Simulation summary

compound & case & functional & theoretical bandgap [eV] \\
\hline
CuNiTe$_2$ & (10$\bar{1}$0)-cut slab, about 7 Å thick, with selenium in place of the outermost tellurium & PBE & 0.0 \\